## SnZrY (space group #129)
SevenNet-0 (machine-learned potential) results
shear modulus (Hill average): 17.24 GPa
Young's modulus (Hill average): 48.00 GPa
elastic constant C11: 86.05 GPa
elastic constant C12: 66.09 GPa
elastic constant C13: 65.60 GPa
elastic constant C33: 106.6 GPa

## Ru2RhNiAl4 (space group Pmm2), -2% uniaxial strain along [100]
PBEsol results
electron-phonon coupling constant λ: 0.097
electrons' mean free path at 300 K: 35.36 nm

## PdKCsCl$_{4}$ (space group #47), -3% biaxial strain in the (001) plane
r2SCAN results
static permittivity: 4.6

## TiP2O6F2 (space group P-3m1), +1.5% biaxial strain in the (0001) plane
SevenNet-l3i5+D3(BJ) (machine-learned potential) results
volume: 13.1 Å³/atom

## hcp In, started as Cmcm
r2SCAN results
remark: doubtful
energy relative to the I4/mmm structure: 7.15 meV/atom

## RbLi2As (space group R3m)
PET-OMat-S (machine-learned potential) results
remark: without LO-TO splitting
top optical phonon: 421 cm-1

## wurtzite CdS, +2% uniaxial strain along [0001]
AM05 results
lowest optical phonon at the zone centre (negative if imaginary): 47.14 cm⁻¹

## Mg4SSe2Te (space group C2/m)
PET-OMAD-S (machine-learned potential) results
shear modulus (Hill average): 38.19 GPa
Young's modulus (Hill average): 94.10 GPa
Poisson's ratio (Hill average): 0.232
longitudinal speed of sound in a polycrystal: 5.152 km/s
transverse speed of sound in a polycrystal: 3.044 km/s
elastic Debye temperature: 364.6 K

## VGe (space group #198)
TM results
density of states within about 0.2 eV of the Fermi level: 0.510 states/eV per atom

## Y$_{2}$MgGeN$_{4}$ (space group #121)
vdW-DF-cx results
lowest optical phonon at the zone centre (negative if imaginary): 160.1 cm⁻¹

## Cu3AuI4 (space group P-43m)
PBEsol results
remark: doubtful
mean electronic relative permittivity: 7.772
long-wavelength refractive index (mean over directions): 2.788

## TeSeO$_{6}$ (space group #148)
LDA results
remark: doubtful
mean electronic relative permittivity: 6.123
long-wavelength refractive index (mean over directions): 2.474